[GFN1-xTB (tight binding)] titanium in No. 229, external pressure of 2 GPa: enthalpy difference with respect to the P6/mmm structure = -22.96 meV per atom